DFT results

gaseous AuCl2, name: gold dichloride by ωB97M-V without VV10//ωB97X-D3(BJ) (remark: not checked against measurements) => mean static electronic polarizability volume α′ 13.6 Å³
gaseous ScH, name: scandium monohydride by ωB97M-V without VV10//ωB97X-D3(BJ) (remark: not checked against measurements; a ground state's spin is unsure; spin-contaminated) => mean static electronic polarizability volume α′ 15.0 Å³
gaseous NiMe, name: methylnickel by ωB97M-V without VV10//ωB97X-D3(BJ) (remark: not checked against measurements) => mean static electronic polarizability volume α′ 7.68 Å³
gaseous ZrF(NH2), name: amidofluorozirconium by ωB97M-V without VV10//ωB97X-D3(BJ) (remark: not checked against measurements; a ground state's spin is unsure) => mean static electronic polarizability volume α′ 13.3 Å³
gaseous SiMe(NH2)3, name: triamino(methyl)silane by ωB97M-V without VV10//ωB97X-D3(BJ) (remark: not checked against measurements) => mean static electronic polarizability volume α′ 9.71 Å³
gaseous GeH(NH2)2, name: diamidohydridogermanium by ωB97M-V without VV10//ωB97X-D3(BJ) (remark: not checked against measurements) => mean static electronic polarizability volume α′ 8.42 Å³
gaseous Hf(OMe)3(SMe), name: (methanethiolato)trimethoxohafnium by ωB97M-V without VV10//ωB97X-D3(BJ) (remark: not checked against measurements) => mean static electronic polarizability volume α′ 19.2 Å³
gaseous Zn(NEt2)2, name: bis(diethylamido)zinc by ωB97M-V without VV10//ωB97X-D3(BJ) (remark: not checked against measurements) => mean static electronic polarizability volume α′ 21.7 Å³
gaseous CHBr2, name: dibromomethyl radical by ωB97M-V without VV10//ωB97X-D3(BJ) (remark: not checked against measurements) => mean static electronic polarizability volume α′ 8.49 Å³
gaseous Ga(OMe)3, name: trimethoxogallium by ωB97M-V without VV10//ωB97X-D3(BJ) (remark: not checked against measurements) => mean static electronic polarizability volume α′ 11.5 Å³
gaseous AlF2Cl, name: chlorodifluoroaluminium by ωB97M-V without VV10//ωB97X-D3(BJ) (remark: not checked against measurements) => mean static electronic polarizability volume α′ 5.16 Å³
gaseous RuH(CO)4, name: tetracarbonylhydridoruthenium by ωB97M-V without VV10//ωB97X-D3(BJ) (remark: not checked against measurements) => mean static electronic polarizability volume α′ 14.7 Å³
gaseous ZnH(NiPr2), name: (diisopropylamido)hydridozinc by ωB97M-V without VV10//ωB97X-D3(BJ) (remark: not checked against measurements) => mean static electronic polarizability volume α′ 16.4 Å³
gaseous BMe(OEt), name: ethoxo(methyl)boron by ωB97M-V without VV10//ωB97X-D3(BJ) (remark: not checked against measurements) => mean static electronic polarizability volume α′ 9.65 Å³
gaseous Fe(OH), name: hydroxoiron by ωB97M-V without VV10//ωB97X-D3(BJ) (remark: not checked against measurements; a ground state's spin is unsure) => mean static electronic polarizability volume α′ 7.51 Å³
gaseous V(SiH3)3, name: tris(silyl)vanadium by ωB97M-V without VV10//ωB97X-D3(BJ) (remark: not checked against measurements) => mean static electronic polarizability volume α′ 19.6 Å³
gaseous Ti(NMe2)(OH)3, name: (dimethylamido)trihydroxotitanium by ωB97M-V without VV10//ωB97X-D3(BJ) (remark: not checked against measurements) => mean static electronic polarizability volume α′ 12.9 Å³
gaseous BH2(NHtBu), name: (tert-butylamino)borane by ωB97M-V without VV10//ωB97X-D3(BJ) (remark: not checked against measurements) => mean static electronic polarizability volume α′ 11.2 Å³
gaseous Mg(NMe2)(OH), name: (dimethylamido)(hydroxo)magnesium by ωB97M-V without VV10//ωB97X-D3(BJ) (remark: not checked against measurements) => mean static electronic polarizability volume α′ 9.26 Å³
gaseous MoSF3, name: trifluorosulfidomolybdenum by ωB97M-V without VV10//ωB97X-D3(BJ) (remark: not checked against measurements) => mean static electronic polarizability volume α′ 8.93 Å³
gaseous HfH3Cl, name: chlorotrihydridohafnium by ωB97M-V without VV10//ωB97X-D3(BJ) (remark: not checked against measurements) => mean static electronic polarizability volume α′ 8.77 Å³
gaseous MgCl(NCO), name: chloro(isocyanato)magnesium by ωB97M-V without VV10//ωB97X-D3(BJ) (remark: not checked against measurements) => mean static electronic polarizability volume α′ 8.11 Å³
gaseous CrCl4, name: chromium tetrachloride by ωB97M-V without VV10//ωB97X-D3(BJ) (remark: not checked against measurements) => mean static electronic polarizability volume α′ 14.4 Å³
gaseous W(O)Me2, name: dimethyloxotungsten by ωB97M-V without VV10//ωB97X-D3(BJ) (remark: not checked against measurements; a ground state's spin is unsure) => mean static electronic polarizability volume α′ 10.7 Å³
gaseous Mn(OH)(CO)3, name: tricarbonyl(hydroxo)manganese by ωB97M-V without VV10//ωB97X-D3(BJ) (remark: not checked against measurements) => mean static electronic polarizability volume α′ 11.6 Å³
gaseous ScCl3(OMe2), name: trichloro(dimethyl ether)scandium by ωB97M-V without VV10//ωB97X-D3(BJ) (remark: not checked against measurements) => mean static electronic polarizability volume α′ 15.8 Å³
gaseous MoO(NH2)2, name: diamidooxomolybdenum by ωB97M-V without VV10//ωB97X-D3(BJ) (remark: not checked against measurements; a ground state's spin is unsure) => mean static electronic polarizability volume α′ 9.97 Å³
gaseous SnH3Cl, name: chlorotrihydridotin by ωB97M-V without VV10//ωB97X-D3(BJ) (remark: not checked against measurements) => mean static electronic polarizability volume α′ 8.15 Å³
gaseous AuCl(N2), name: chloro(dinitrogen)gold by ωB97M-V without VV10//ωB97X-D3(BJ) (remark: not checked against measurements) => mean static electronic polarizability volume α′ 9.04 Å³
gaseous YCp, name: (cyclopentadienyl)yttrium by ωB97M-V without VV10//ωB97X-D3(BJ) (remark: not checked against measurements; a ground state's spin is unsure) => mean static electronic polarizability volume α′ 26.6 Å³
gaseous ReBr5, name: rhenium pentabromide by ωB97M-V without VV10//ωB97X-D3(BJ) (remark: not checked against measurements) => mean static electronic polarizability volume α′ 23.9 Å³
gaseous W(NO), name: nitrosyltungsten by ωB97M-V without VV10//ωB97X-D3(BJ) (remark: not checked against measurements; a ground state's spin is unsure; spin-contaminated) => mean static electronic polarizability volume α′ 11.7 Å³